formula & symmetry & system & functional & remark & result \\
\hline
(100)-oriented tetragonal TaRuRhGe surface & I-4m2 & d_slab = 4.0 Å & BEEF-vdW & doubtful: it includes the strain energy of another functional's geometry & E_surf 2.16 J/m2 \\
Nb10Si6C & P-31m & neutral Nb interstitial, 34-atom cell, from the pure elements & PBEsol & - & energy of formation 5.00 eV \\
rhombohedral La6Rh2CoPt & R3 & neutral interstitial H atom (H(i)), 30-site supercell & MS-PBEl & - & electronic density of states near the Fermi level (within about 0.4 eV) 0.689 states/eV per atom \\
K2MgGeSe4 & - & (100) film, about 12 Å thick (on the ordered crystal's own axes), with Te for the outermost Se & HSEsol & - & ionization potential 6.31 eV \\
(100)-oriented tetragonal Sc5Al3 surface & I4/mmm & d_slab = 8.7 Å & PET-OMat-S (machine-learned potential) & - & E_surf 1.12 J/m2 \\
tetragonal Sr3Mg2 & P4/mbm & - & HSE06 & - & electronic density of states near the Fermi level (within about 0.4 eV) 0.883 states/eV per atom \\
monoclinic RbMgMnCl6 & C2 & - & r2SCAN & doubtful & effective mass of electrons 5.40 mₑ \\
monoclinic CsRbAgSb & P21/m & neutral Sb-site vacancy (V(Sb)), 32-atom cell, chemical potentials of the pure elements & vdW-DF2 & doubtful: it includes the strain energy of another functional's geometry & energy of formation 2.51 eV \\
CsVS3 & P-1 & Ba substituting for Cs, 25% Ba & rev-vdW-DF2 & doubtful & electronic density of states near the Fermi level (within about 0.4 eV) 0.340 states/eV per atom; spin polarization P close to the Fermi level -3.62 %; net spin magnetic moment per cell 0.976 Bohr magnetons; largest local magnetic moment (spin contribution) 0.721 Bohr magnetons \\
cotunnite-type MnF2 & Pnma & neutral F vacancy (3-fold site), 24-atom cell, Mn-rich & r²SCAN+rVV10 & not the ground state & energy of formation 1.43 eV \\
(010)-oriented orthorhombic TiMo surface & Pmmn & d_slab = 7.9 Å & PBEsol & - & vacuum work function 3.62 eV \\
(010)-oriented monoclinic La2WMoC3 surface & Cm & d_slab = 6.8 Å & HSE06 & doubtful: it includes the strain energy of another functional's geometry & E_surf 1.67 J/m2 \\
rhombohedral CaYSeS & R3m & - & r²SCAN+rVV10 & - & atomic volume 23.0 Å^3/atom \\
La2Pt4ZnGa3 & P-4m2 & neutral Pt vacancy (site 2 of 3), 30-atom cell & HSE06 & - & electronic density of states near the Fermi level (within about 0.4 eV) 0.492 states/eV per atom \\
Sn2S3 & - & neutral Sn vacancy (6-fold site) in a sheet, 30-atom cell & PBEsol+D3(BJ) & - & calculated largest energy gap near the Fermi level 1.284 eV; calculated energy of the lowest unoccupied state relative to the highest occupied state 1.284 eV \\
monoclinic Zr6V5BiC2 & Cm & near pair & PBEsol & doubtful: the reference from which the result counts may be unsound & pair binding energy (negative = bound) 0.070 eV \\